crystal & space group & system & theory & volume [Å³/atom] \\
\hline
TaRh2 & Cmcm & -3.6% biaxial strain in the (010) plane & LDA & 14 \\